Q: What does DFT (PBEsol) give for Cd2Mg3S2Te3 (space group R3m, #160) (+2% biaxial strain parallel to (0001))?
A: The E_strain is 5.269 meV/atom and the average in-plane normal stress (+ tensile, − compressive) is 1.411 GPa.

Task: estimate the HSE06 hybrid DFT result for CsMgSbBr6 (space group P312, #149).
Answer: calculated smallest valence-to-conduction band gap at the same k-point 3.878 eV

Q: What does r2SCAN meta-GGA give for ZrCu4Al (space group F-43m, #216)?
A: The volume is 13.8 Å3/atom.

Task: estimate the r2SCAN meta-GGA result for LiCuGa2S4 (space group I-4, #82).
Answer: maximum zone-centre phonon frequency ω_max of the modelled cell 407.2 cm^-1

Task: estimate the DFT (PBEsol) result for B2NP (space group P-4m2, #115) (P = 6 GPa).
Answer: lowest Γ-point phonon frequency excluding acoustic modes (imaginary reported as negative) 255.8 cm^-1, average κL at 300 K 123.7 W m⁻¹ K⁻¹, κL perpendicular to c at 300 K 134.4 W m⁻¹ K⁻¹, κph ∥ c at 300 K 102.5 W m⁻¹ K⁻¹ and average κL at 300 K (isotopically pure) 132.1 W m⁻¹ K⁻¹

Task: estimate the B3PW91 result for TaIrSi (space group F-43m, #216).
Answer: calculated bandgap energy 1.92 eV

Q: What does HSE12s give for InNiCu2Sn8 (space group I4/mmm, #139)?
A: The calculated bandgap energy is 0.00 eV.

Task: estimate the BEEF-vdW result for LiTiPdIn (space group F-43m, #216).
Answer: heat of formation -0.40 eV per atom

Task: estimate the HSE06 hybrid DFT result for Zr5Ir (space group Cmmm, #65) (remark: without LO-TO splitting).
Answer: highest Γ-point phonon frequency 218 cm^-1

Task: estimate the rVV10 result for SnHgSe2 (space group P63mc, #186).
Answer: volume 32.3 Å3/atom

Q: What does HSE12s give for BaZnSi (space group P63/mmc, #194)?
A: The calculated bandgap energy is 0.00 eV.

Task: estimate the MS-B86bl result for Ta4ZnC2P (space group P-6m2, #187).
Answer: calculated bandgap energy 0.00 eV

Q: What does GFN1-xTB (tight binding) give for anatase TiO2 (uniaxial [100] strain of +1.5%, laterally clamped)?
A: The E_strain is 1.395 meV/atom and the uniaxial stress (+ tensile, − compressive) is 2.821 GPa.

Task: estimate the MACE-MPA-0 (machine-learned potential) result for LaPt2Al2 (space group I4/mmm, #139).
Answer: elastic stiffness constant C44 35.99 GPa, Voigt-Reuss-Hill Poisson ratio ν_VRH 0.386, longitudinal sound velocity vl (polycrystalline) 3.719 km/s, isotropic aggregate VS 1.601 km/s and elastic Debye temperature θD 198.9 K

Q: What does r2SCAN+rVV10 give for Ge3Bi2SeTe5 (space group R3m)?
A: The volume is 29.6 Å3/atom.

Q: What does GW (G0W0 from HSE06) give for RbK2I3 (space group P-3m1, #164)?
A: The calculated bandgap energy is 6.53 eV.

Task: estimate the DFT (PBEsol) result for Sc2AlN3 (space group I4/mmm, #139) (-1% biaxial strain parallel to (001)).
Answer: volume 10.2 Å3/atom

Task: estimate the PBE0-1/3 result for Ca6Te2S3Se (space group C2).
Answer: calculated bandgap energy 3.83 eV

Task: estimate the DFT (PBEsol) result for Al2SSe2 (space group Cc, #9) (biaxially strained by +2% in the (010) plane, cell otherwise fixed).
Answer: static dielectric constant κ 9.2

Task: estimate the PET-OMat-S (machine-learned potential) result for Pd6FeCoAg4 (space group I4/mmm, #139) (remark: not the ground state).
Answer: volume 15.5 Å3/atom

Q: What does HSE06 hybrid DFT give for CuAuCdSnTe4 (space group I-4, #82)?
A: The electron band mass is 0.04 m_0.

Q: What does PET-OMAD-S+D3(BJ) (machine-learned potential) give for Zn2Cd3SSe4 (space group Imm2, #44) (+1.5% biaxial strain parallel to (001))?
A: The volume is 24.4 Å3/atom.

Q: What does HSE06 hybrid DFT give for Sr2ZrPdO6 (space group Fm-3m, #225)?
A: The heat of formation is -2.43 eV per atom.

Task: estimate the r2SCAN meta-GGA result for BaTeBr (space group Immm, #71).
Answer: calculated smallest valence-to-conduction band gap at the same k-point 1.164 eV